Calculated properties

Task: estimate the transition-state theory on ωB97M-V//r2SCAN+rVV10 result for the reaction O-H* + HfCp(OMe)3 → O-Hf(C5H5)(OMe)2* + MeOH (HfCp(OMe)3 = (cyclopentadienyl)trimethoxohafnium) on non-crystalline HfO₂ with 6.7 surface OH groups per square nanometer (1.19 nm² cell, gas at 10 Pa) (remark: not checked against measurements; includes a surface proton's move; one patch of a glass that a learned potential made).
Answer: Arrhenius activation energy of desorption of the gaseous product (250 °C) 0.49 eV and log10 of the rate constant of desorption of the gaseous product in s⁻¹ (250 °C) 12.2

Q: What does transition-state theory on rev-vdW-DF2//r2SCAN+rVV10 give for the reaction OH* + toluidine → C7H8N* + H2O (toluidine = p-toluidine) on amorphous SiO2 with 4.1 OH per nm² (1.45 nm² cell, gas at 10 Pa) (remark: not checked against measurements; one patch of a glass that a learned potential made; the slab has a lower form)?
A: The Arrhenius activation energy of desorption of the gaseous product (250 °C) is 0.38 eV and the log10 of the rate constant of desorption of the gaseous product in s⁻¹ (250 °C) is 12.0.

Q: What does transition-state theory on r2SCAN+rVV10 give for the reaction N-H* + HfCp(OMe)3 → N-Hf(C5H5)(OMe)2* + MeOH (HfCp(OMe)3 = (cyclopentadienyl)trimethoxohafnium) on NH₂/NH-terminated amorphous Si₃N₄ (4.3 NH₂/nm², 4.3 NH/nm²) (1.16 nm² cell, gas at 10 Pa) (remark: not checked against measurements; its edge-sharing tetrahedra may be unusually reactive; one patch of a glass that a learned potential made; the slab has a lower form)?
A: The Arrhenius activation energy of desorption of the gaseous product (250 °C) is 0.44 eV, the log10 of the prefactor of desorption of the gaseous product in s⁻¹ (250 °C) is 17.1 and the log10 of the rate constant of desorption of the gaseous product in s⁻¹ (250 °C) is 12.9.